Simulation summary

PBE run on SrSnS₂ (space group P2₁/c, no. 14) (remark: doubtful) finished: electron effective mass m* = 0.32 m₀
PBE run on Hf2ZrSiO8 (space group Pmm2) finished: electron effective mass m* = 0.40 m₀
PBE run on In3V3N8 (space group Pm) finished: electron effective mass m* = 1.35 m₀
LDA run on BaSnHf₂O₆ (space group Pmm2, no. 25) finished: electron effective mass m* = 0.89 m₀
PBE run on Ga₂YB₃N₆ (space group P3m1, no. 156) finished: electron effective mass m* = 1.89 m₀
PBEsol+D3(BJ) run on Mg6ZnS7 (space group R-3m) finished: electron effective mass m* = 0.40 m₀
rVV10 run on Hf₄SeS₇, 2D slab finished: electron effective mass m* = 0.41 m₀
PBE+D3(BJ) run on InGaSSe (space group R3m, no. 160), uniaxial strain ∥ [112̄0]: +3% finished: electron effective mass m* = 0.11 m₀